Calculated properties

Within r2SCAN+U+rVV10, NH₄WCl₆ in C2/c, monoclinic is found to have a first-order pressure coefficient of the electronic gap of -49.0 meV/GPa, a theoretical ∂Eg/∂(ln V) of 0.79 eV, a theoretical rate of change of the minimum vertical gap with the natural logarithm of volume of 0.75 eV, a d ln μ/d ln V of the magnetic moment μ of 0.03 and a bulk modulus under hydrostatic loading of 16.0 GPa.